Simulation summary

Ga2AlP3 (space group P3m1), neutral interstitial Al (Al_i), periodic cell with 24 atoms by DFT (LDA) => maximum atomic displacement in the host lattice 2.139 Å
2H-molybdenum(IV) sulfide, neutral Li in an interstitial position (Li_i), periodic cell with 24 atoms by r2SCAN+rVV10 => maximum atomic displacement in the host lattice 0.944 Å
CdZnTe2 (space group P3m1), neutral H in an interstitial position (H_i), periodic cell with 36 atoms by DFT (r2SCAN) => maximum atomic displacement in the host lattice 0.533 Å
In5AlN6 (space group P3m1), neutral N-site vacancy (V_N) (site 6 of 6), periodic cell with 36 atoms by DFT-PBEsol => maximum atomic displacement in the host lattice 0.173 Å
tetragonal perovskite barium titanium oxide, neutral O-site vacancy (V_O) (next to 1 Ti), periodic cell with 30 atoms by DFT-PBEsol => maximum atomic displacement in the host lattice 0.322 Å
Ga3AlN2As2 (space group Cmm2), neutral As-on-Ga antisite defect (As_Ga) (site 1 of 2), periodic cell with 32 atoms by DFT-PBEsol => maximum atomic displacement in the host lattice 0.319 Å
PbZnS2 (space group P6_3mc), neutral Pb-on-S antisite defect (Pb_S) (4-fold site), periodic cell with 32 atoms by rev-vdW-DF2 => maximum atomic displacement in the host lattice 0.382 Å
Zr3Ti2Si3 (space group P6_3/mcm), neutral B in an interstitial position (B_i), periodic cell with 32 atoms by DFT (r2SCAN) => maximum atomic displacement in the host lattice 0.038 Å
MgSiO3 (magnesium metasilicate) (space group C2/m), neutral Mg-on-Si antisite defect (Mg_Si), periodic cell with 30 atoms by DFT-PBEsol => maximum atomic displacement in the host lattice 0.504 Å
LiAg3 (space group P6_3/mmc), neutral interstitial Li (Li_i), 24-atom supercell at +3% (0001) epitaxial strain by DFT-PBEsol => maximum atomic displacement in the host lattice 0.983 Å
GaAlNP (space group P3m1), neutral P interstitial, under +0.8% of biaxial strain in the (0001) plane, 32-atom cell by DFT-PBE => maximum atomic displacement in the host lattice 1.013 Å
β-gallium(II) selenide (space group P6_3/mmc), neutral interstitial Se (Se_i), periodic cell with 32 atoms by PBE+D3(BJ) => maximum atomic displacement in the host lattice 0.940 Å